Computed values

formula & case & method & Bader charge of La (one atom 3.3 Å from the defect's centre) [e] & Bader charge of La (one atom 3.4 Å from the defect's centre) [e] & Bader charge of O (one atom 3.4 Å from the defect's centre) [e] & Bader charge of La (one atom 3.5 Å from the defect's centre) [e] & Bader charge of O (one atom 3.5 Å from the defect's centre) [e] & Bader charge of O (one atom 3.8 Å from the defect's centre) [e] \\
\hline
A-lanthana & interstitial H neighboring a Sr substitutional on La, charge 0 & DFT (r2SCAN) & 2.05 & 2.08 & -1.37 & 2.09 & -1.38 & -1.37 \\